Computed values

At the r2SCAN ΔSCF on r2SCAN+rVV10 geometries level, a Si atom (bonded to 2 F, and to O of the surface) of intact adsorbed SiF2 on hydroxylated α-Al2O3(0001), with 15.3 bridging OH per nm² (coverage 0.73 per nm²) (remark: not checked against measurements) shows a Si 2p3/2 core-level shift with respect to Si bound to 2 F atoms in gaseous SiF2 of -4.02 eV, an initial-state Si 2p3/2 chemical shift referenced to Si bonded to 2 F atoms in the free SiF2 molecule of -2.03 eV and a final-state effect on the Si 2p3/2 core-electron binding energy shift from Si bonded to 2 F in gaseous SiF2 of -1.99 eV.

At the r2SCAN+rVV10 level, the reaction Si-O + NH3 → Si-NH2 + H-O of one molecule with one Si-O bond in organosilica glass (SiCOH) with Si:CH3 = 3:2 (model composition Si27C18O45H54) (one site chosen for a low-lying TS, d(Si–O) = 1.63 Å, ∠Si–O–Si = 126°, 4 O on the attacked Si, 2 Si on the leaving O) (remark: the glass is a bond-switching model) shows a zero-point shift in the energy of the molecular precursor state at the bond (free gas and empty glass as reference) of 0.05 eV, a ZPE(TS) − ZPE(free gas) − ZPE(empty glass) of 0.05 eV and a ΔZPE of reaction (vs. free molecule + bare glass) of 0.07 eV.

At the harmonic transition-state theory on rev-vdW-DF2 level, the elementary step CCN* → CN* + C* on NiSi(111) with mixed Ni/Si termination (remark: this method missed its lab check on barriers; the surface itself rearranges) shows a base-10 logarithm of the per-site reverse rate constant in s⁻¹ at 300 °C and unit coverages of 0.6.

At the r2SCAN with a full core hole level, an O atom (neighbours Ga at 1.84 Å (which has 4 O), Zn at 2.06 Å (5 O), Zn at 2.08 Å (5 O), Zn at 2.15 Å (4 O)) in amorphous In-Ga-Zn oxide (In:Ga:Zn = 1:1:2) (defect-free, quenched sample 3, 1 eV broadening, energy scale calibrated to ZnO's measured peak) (remark: such values missed their lab check; a learned potential made the glass) shows an O K-edge absorption onset at a cross section of 0.25 Mb of 532.10 eV, an intensity-weighted mean energy of the O K-edge absorption (528–548 eV) of 538.34 eV, a 1st peak energy in O K-XANES (of 2 peaks) of 535.9 eV and an O K-edge absorption peak energy (2nd of 2 peaks) of 540.2 eV.

According to r2SCAN on HSE06 geometries, a H–Ti defect pair (H(i)–Ti(Si)) in β-Si3N4 (charge 0, spin 1/2, about Cs symmetry, nucleus: Ti with 5 N at 1.91 to 2.54 Å and 1 H at 2.32 Å, part of the defect and with the most spin) has a spin-up minus spin-down electron count in the atom's Voronoi cell of 0.835 electrons.

At the ωB97M-V//r2SCAN+rVV10 level, the reaction O-H* + HfCp2Me2 → O-Hf(C5H5)2Me* + CH4 (first ligand exchange) on hydroxylated HfO2 (monoclinic) (-111), 2.3 terminal + 2.3 bridging OH/nm^2 (lateral cell area of 1.31 nm²) (remark: r2SCAN+rVV10 missed its lab check on barriers) shows an Ea (relative to the adsorbed state) of 0.53 eV, a transition-state energy relative to the separated reactants of -0.77 eV, a barrier for the back reaction of the adsorbed products of 2.23 eV and a maximum uphill energy along the full pathway through desorption, from any state to any later one of 0.53 eV.

According to scalar-relativistic r2SCAN, an isolated pair of neutral He and Zr atoms (lowest electronic state found, positive if the Zr end is positive) has a dipole moment at a separation of 0.7 Å of 1.86 D, a dipole moment at a separation of 0.8 Å of 2.04 D, a dipole moment at a separation of 0.9 Å of 1.96 D, a dipole moment at a separation of 1 Å of 1.66 D, a dipole moment at a separation of 1.1 Å of 1.20 D and a dipole moment at a separation of 1.2 Å of 0.94 D.

According to ωB97M-V//ωB97X-D3(BJ), the gas-phase dissociation PMe2⁺ → PMe⁺ + CH3 (remark: not checked against measurements) has a dissociation energy at 0 K of 3.86 eV.

At the harmonic transition-state theory on rev-vdW-DF2 level, loss of one I atom from adsorbed WO2I2 to the surface, forming WO2I* and I*, on Si-terminated WSi2(112) in the tetragonal phase (remark: this method missed its lab check on barriers; the saddle is mainly another motion than the bond's breaking) shows a base-10 logarithm of the per-site reverse rate constant in s⁻¹ at 300 °C and unit coverages of 2.7 and a log10 of the reaction probability per incident gas molecule at 300 °C of 0.0.

According to rev-vdW-DF2//r2SCAN+rVV10, Hf(NEtMe)4 adsorbed on bare α-quartz SiO2(0001), closed by siloxane bridges (adsorbed without dissociation, 0.70/nm²) (remark: not checked against measurements) has an electronic adsorption energy ΔE_ads, exothermic negative of -0.66 eV.

According to B2GP-PLYP-D3(BJ)//ωB97X-D3(BJ), the gas-phase dissociative electron attachment e⁻ + SiMe3(OH) → SiMe3⁻ + OH (remark: not checked against measurements) has a minimum energy thermochemically required for the reaction at 0 K of 4.77 eV.

According to detailed balance with unit sticking on rev-vdW-DF2, SiH3I adsorbed on Si-terminated ZrSi2(021) (axes c < a < b) (remark: this method missed its lab check on binding energies) has a log10 of the desorption rate constant in s⁻¹ at 200 °C of 10.7, a log10 of the desorption rate constant in s⁻¹ at 300 °C of 11.6 and a log10 of the desorption rate constant in s⁻¹ at 400 °C of 12.2.

At the harmonic transition-state theory on rev-vdW-DF2 level, the reaction Ru(PF3)* → Ru* + PF3* on Ru/Si-terminated CsCl-type RuSi(110) (remark: this method missed its lab check on barriers; the saddle has no imaginary mode on a rigid slab; the surface itself rearranges; an earlier saddle may be higher) shows a decadic logarithm of the forward rate coefficient in s⁻¹ at 200 °C of 1.3, a decadic logarithm of the forward rate coefficient in s⁻¹ at 300 °C of 3.2, a decadic logarithm of the forward rate coefficient in s⁻¹ at 400 °C of 4.5 and a base-10 logarithm of the per-site reverse rate constant in s⁻¹ at 300 °C and unit coverages of 4.2.

At the RPBE//rev-vdW-DF2 level, the reaction Si3H8* → SiH3SiHSiH3* + H* on Si-terminated CoSi2(111) precovered with 6.3 CH2CHCH2 per nm² (lateral cell area: 1.12 nm²) (remark: the surface itself rearranges; the search may have missed a lower arrangement of the layer; the barrier may be too low, as DFT didn't follow the whole path) shows a transition-state energy relative to the gas-phase reactant of 3.08 eV.

According to RPBE//r2SCAN+rVV10, the etch step (*Si)SiH2F + HCl(g) → *SiH + SiH2ClF(g) (HCl breaking the last Si-Si back bond) on Si(111), with one H on each top Si atom (1.15 nm² cell) (remark: r2SCAN+rVV10 missed its lab check on barriers) has an activation energy Ea, referenced to the adsorbed state of 1.49 eV, a transition-state energy relative to the separated reactants of 1.50 eV and an ETS − E_products(ads) of 2.31 eV.

According to CCSD(T)//ωB97X-D3(BJ), the gas-phase dissociative ionization e⁻ + InCl2(OEt) → InCl2 + OEt⁺ (rearranged) + 2 e⁻ (remark: not checked against measurements) has a minimum energy thermochemically required for the reaction at 0 K of 9.35 eV.

According to RPBE, an isolated Al adatom on clean β-Mo2N(001) (remark: the same calculation in r2SCAN+rVV10 missed its lab check on metal adatoms) has an adatom binding energy relative to the free atom (negative = bound) of -3.220 eV.

According to r2SCAN + T-matrix and Boltzmann transport, As-site Si (Si(As)) in zinc-blende InAs (-1 charge state, 1 × 10²⁰ defects per cm³, excluding phonon scattering by free carriers) (remark: this method missed its lab check on dopants that give free carriers; the defect's scattering is probably a little low; the host's gap nearly or wholly closes in this functional) has a lattice thermal conductivity κL at 300 K including only the force-constant perturbation of the defect of 21.9 W/m·K.

According to PBE0-D3(BJ)//ωB97X-D3(BJ), the gas-phase DEA channel NbF4(NCO) + e⁻ → NbF4⁻ + NCO (remark: not checked against measurements) has a minimum energy thermochemically required for the reaction at 0 K of 2.46 eV.

At the LC-ωPBE-D3(BJ)/SMD//B3LYP-D4 level, the cleavage of the Si–N bond by H3PO4 in water for the Si(CH3)2(NH2)-NHSiH3 cluster model of SiCN (3 additional explicit water molecules, 1 M etchant, associative mechanism) (remark: this method missed its lab check; ωB97M-V's Si-N barriers are far below those from measured etch rates) shows a Gibbs free energy barrier at 25 °C (largest rise from the reactants or any preceding minimum) of 30.9 kJ/mol and a log10 of the pseudo-first-order Eyring rate constant per bond in s⁻¹ at 25 °C and 1 mol/L etchant of 7.4.

At the rev-vdW-DF2 level, BBB* dissociation to B2* + B* at the (110) surface of molybdenum (remark: this method missed its lab check; a much lower path may exist) shows an Ea from the adsorbed reactant of 1.25 eV.

According to scalar-relativistic Hartree-Fock, a pair of neutral Se and Sb atoms in vacuum (lowest-energy electronic solution found, vs. two non-interacting atoms) (remark: not checked against measurements) has an energy relative to the separated atoms at R = 1.3 Å of 58.91 eV, an energy relative to the separated atoms at R = 1.4 Å of 39.40 eV, an energy relative to the separated atoms at R = 1.5 Å of 25.93 eV, an energy relative to the separated atoms at R = 1.6 Å of 16.59 eV, an energy relative to the separated atoms at R = 1.8 Å of 5.814 eV and an energy relative to the separated atoms at R = 2 Å of 1.160 eV.

At the r2SCAN ΔSCF level, Zr-site Hg (Hg(Zr)) in monoclinic ZrO2 (P2_1/c, No. 14) (charge -2, atom: Zr with 7 O at 1.96 to 2.33 Å, 3.9 Å from the defect) (remark: such values missed their lab check, which had only other elements) shows a binding-energy shift of the Zr 3d photoemission peak from its position in the defect-free material of -0.55 eV, an initial-state term of ΔEB(Zr 3d) (defective minus perfect crystal) of -0.53 eV and a final-state relaxation contribution to the Zr 3d BE shift from the perfect-lattice value of -0.02 eV.

According to DFT-PBEsol, the band of the antisymmetric As-H stretch of AsH2 bonded to Si (one mode per cell) at the reacting site after the step AsH3(g) → AsH2* + H* (at the two atoms of one dimer (bare Si and bare Si)) on clean Si0.5Ge0.5(001)-2×1 (A_cell = 2.5 nm²) (remark: the product may have lower forms) has a harmonic frequency of 2079 cm-1.

At the ωB97M-V//ωB97X-D3(BJ) level, gaseous FeCl(CO)3 (name: tricarbonylchloroiron) (remark: not checked against measurements) shows a VDE (anion) of 2.99 eV.

According to CCSD(T)//ωB97X-D3(BJ), the gas-phase dissociative ionization e⁻ + RuS2 → RuS⁺ + S + 2 e⁻ (remark: not checked against measurements; a large triples correction; a ground state's spin is unsure) has a minimum energy thermochemically required for the reaction at 0 K of 12.13 eV.

According to RPBE, the bcc-Nb(110)/fcc-Rh(111) heterostructure (stack given from the bottom upwards, 9:11 matched surface cells, coherency strain up to 0.3%, azimuthal misorientation 5° between successive crystals' close-packed rows) (remark: the same calculation in r2SCAN missed its lab check; an idealized interface) has an adhesion work of Rh atop Nb of 4.36 J/m².

According to r2SCAN+rVV10, an antiparallel bilayer of ZrS2 on GaSe with its upper layer shifted 5/12 of the cell's long diagonal from AbbA AcB stacking (sites lettered from the bottom, anions in capitals, strained to a common lattice, AbbA BaC is at 1/3) (remark: not checked against measurements) has an energy difference from the AbbA BaC stacking order of 5.36 meV per unit cell, an interlayer distance between facing atomic planes of 3.256 Å and an electrostatic potential offset between vacuum plateaus (top minus bottom) of -58.8 mV.

According to r2SCAN-D4/SMD//B3LYP-D4, the cleavage by aqueous HF of the Ge–N bond in a Ge(OH)3-NHGe(OH)3 cluster modeling the oxidized surface of germanium nitride (3 added explicit waters, c(etchant) = 1 mol/L, associative path instead of the lowest path located) (remark: this method missed its lab check) has a Gibbs free energy barrier at 25 °C (largest rise from the reactants or any preceding minimum) of 23.4 kJ/mol.

According to DFT-r2SCAN, C interstitial at the asymmetric Σ27 (1 -4 1)/(-11 -4 5) grain boundary in bcc W (θ = 35.4°) (rank 2 among 77 sites, lowest MLIP energy first, solute density 0.78 nm⁻²) has a closest C-W approach of 2.06 Å, a Bader-analysis charge state of the carbon solute (negative = electrons gained) of -1.72 e and a Voronoi volume of the C solute of 10.1 Å³.

At the r2SCAN+rVV10 level, HCl-modified GaN(0001) (3.8 HCl adsorbed per nm², top Ga initially 75% OH-capped and 25% H2O-capped) (A = 1.05 nm² per surface cell) (remark: a rebuilt layer, which a real surface needn't reach; from a provisional projection; the polar slab has an unscreened field; the starting surface has a lower form) shows a bond-averaged H-N ICOHP for added H atoms with N coordination number 1 of -9.50 eV and a ⟨ICOBI⟩(H–N), added H, CN_N = 1 of 0.83.

At the ωB97M(2)//PBE0-D3(BJ) level, the gas-phase reaction Cu(hfac)2 + HF → CuF(hfac) + Hhfac (hfac: hexafluoroacetylacetonato) (remark: not checked against measurements) shows a ΔH(298 K) of reaction of 108.2 kJ/mol.